When a Re atom occupying a Hf lattice site in HfSiO4 [I4_1/amd] is calculated with DFT (r2SCAN), the shortest Re–O bond length, q = +3 is 1.95 Å, the magnitude of the Re displacement from its lattice site for defect charge +3 is 0.01 Å, the shortest Re–O bond length, q = +2 is 2.02 Å, the magnitude of the Re displacement from its lattice site for defect charge +2 is 0.01 Å, the shortest Re–O bond length, q = +1 is 2.00 Å and the magnitude of the Re displacement from its lattice site for defect charge +1 is 0.17 Å.
When a Re atom occupying a Zr lattice site in Pb2ZrTiO6 [R3m] is calculated with DD-RSH-CAM, the shortest Re–O bond length, q = +3 is 1.76 Å, the magnitude of the Re displacement from its lattice site for defect charge +3 is 0.21 Å, the shortest Re–O bond length, q = +2 is 1.74 Å, the magnitude of the Re displacement from its lattice site for defect charge +2 is 0.18 Å, the shortest Re–O bond length, q = 0 is 1.98 Å and the magnitude of the Re displacement from its lattice site for defect charge 0 is 0.18 Å.